Calculated properties

BaSrSeF₂ [P4mm] by r2SCAN with spin–orbit coupling → valence spin splitting 0.00 meV, conduction spin splitting 0.00 meV, conduction spin splitting coefficient α 0.08 eV Å
rubidium lanthanum uranium sulfide (Rb₃LaU₂S₆) [C2/m] by r2SCAN+rVV10 → electrons per atom (filled shells, Rb 4p) 6.0, band centre from the valence band top (filled shells, Rb 4p) -12.44 eV, electrons per atom (filled shells, La 5d) 1.7, electrons per atom (filled shells, La 4f) 0.2, band centre from the valence band top (filled shells, La 4f) -3.11 eV, electrons per atom (filled shells, U 6d) 2.0
YPt₂In intermetallic [Amm2] by r²SCAN → absorption of a small sphere in water (400 to 700 nm) 15 μm²/μm³, absorption of a small sphere in water (700 to 1350 nm) 4.1 μm²/μm³
Zn4ZrTiO8 [C2/m] by r2SCAN shifted to the HSE06 gap → refractive index at 589 nm (along b) 2.05, refractive index at 589 nm (at 3° from c) 2.12, refractive index at 589 nm (nearly perpendicular to the bc plane) 2.16